Calculated properties

- Ba₂Ga₅Sn₃ in C2/c, #15: DFT (r2SCAN) average atomic basin volume of barium from Bader analysis 27.9 Å^3, average atomic basin volume of gallium from Bader analysis 22.7 Å^3, average atomic basin volume of tin from Bader analysis 30.6 Å^3
- Ti4O3N in Pm-3m: DFT (r2SCAN) average atomic basin volume of titanium from Bader analysis 8.6 Å^3, average atomic basin volume of oxygen from Bader analysis 10.3 Å^3, average atomic basin volume of nitrogen from Bader analysis 12.1 Å^3
- Ti₂Ga₂Al in Cmc2₁, #36: DFT (r2SCAN) average atomic basin volume of titanium from Bader analysis 12.0 Å^3, average atomic basin volume of gallium from Bader analysis 20.8 Å^3, average atomic basin volume of aluminum from Bader analysis 13.5 Å^3
- Sr2TiGeO6 in Fm-3m: DFT (r2SCAN) average atomic basin volume of strontium from Bader analysis 15.0 Å^3, average atomic basin volume of titanium from Bader analysis 6.7 Å^3, average atomic basin volume of germanium from Bader analysis 5.9 Å^3, average atomic basin volume of oxygen from Bader analysis 12.0 Å^3
- TmOI in P4/nmm, #129: r2SCAN+rVV10 average atomic basin volume of thulium from Bader analysis 13.6 Å^3, average atomic basin volume of oxygen from Bader analysis 12.0 Å^3, average atomic basin volume of iodine from Bader analysis 42.3 Å^3
- Ir₂Zn₃ in C2/m, #12: DFT (r2SCAN) average atomic basin volume of iridium from Bader analysis 18.1 Å^3, average atomic basin volume of zinc from Bader analysis 11.1 Å^3
- Zr4GaC2Sb in P-6m2: DFT (r2SCAN) average atomic basin volume of zirconium from Bader analysis 14.0 Å^3, average atomic basin volume of gallium from Bader analysis 25.7 Å^3, average atomic basin volume of carbon from Bader analysis 15.0 Å^3, average atomic basin volume of antimony from Bader analysis 28.2 Å^3
- Sr₃Fe₂TcO₉ in C2/m, #12: r2SCAN+U average atomic basin volume of strontium from Bader analysis 15.6 Å^3, average atomic basin volume of iron from Bader analysis 7.3 Å^3, average atomic basin volume of technetium from Bader analysis 8.7 Å^3, average atomic basin volume of oxygen from Bader analysis 12.4 Å^3
- Ti₅Rh₄Ga in P4/mmm, #123: DFT (r2SCAN) average atomic basin volume of titanium from Bader analysis 10.0 Å^3, average atomic basin volume of rhodium from Bader analysis 20.2 Å^3, average atomic basin volume of gallium from Bader analysis 18.4 Å^3
- Lu(OH)₃ in R-3, #148: DFT (r2SCAN) average atomic basin volume of lutetium from Bader analysis 12.1 Å^3, average atomic basin volume of oxygen from Bader analysis 16.5 Å^3, average atomic basin volume of hydrogen from Bader analysis 1.8 Å^3
- YPt3P in P4mm: DFT (r2SCAN) average atomic basin volume of yttrium from Bader analysis 14.2 Å^3, average atomic basin volume of platinum from Bader analysis 19.8 Å^3, average atomic basin volume of phosphorus from Bader analysis 13.1 Å^3
- Sc₆Ir₅Cu in Cmmm, #65: DFT (r2SCAN) average atomic basin volume of scandium from Bader analysis 9.7 Å^3, average atomic basin volume of iridium from Bader analysis 24.7 Å^3, average atomic basin volume of copper from Bader analysis 17.5 Å^3
- PaNiRh₂ in P4/mmm, #123: DFT (r2SCAN) average atomic basin volume of protactinium from Bader analysis 17.3 Å^3, average atomic basin volume of nickel from Bader analysis 12.4 Å^3, average atomic basin volume of rhodium from Bader analysis 16.4 Å^3
- Pd6P in P21/c: DFT (r2SCAN) average atomic basin volume of palladium from Bader analysis 15.8 Å^3, average atomic basin volume of phosphorus from Bader analysis 10.4 Å^3
- C18H12Br5Fe2N6S6 in R3: r2SCAN+rVV10 average atomic basin volume of iron from Bader analysis 10.2 Å^3, average atomic basin volume of carbon from Bader analysis 11.0 Å^3, average atomic basin volume of nitrogen from Bader analysis 11.4 Å^3, average atomic basin volume of hydrogen from Bader analysis 5.5 Å^3, average atomic basin volume of sulfur from Bader analysis 25.4 Å^3, average atomic basin volume of bromine from Bader analysis 41.2 Å^3
- Mg₂B in R-3m, #166: DFT (r2SCAN) average atomic basin volume of magnesium from Bader analysis 15.7 Å^3, average atomic basin volume of boron from Bader analysis 14.1 Å^3